Computed values

| Compound | Space group | Method | Energy of formation [eV per atom] |
|---|---|---|---|
| Pd₂Se₃ | R-3m, no. 166 | rev-vdW-DF2 | -0.28 |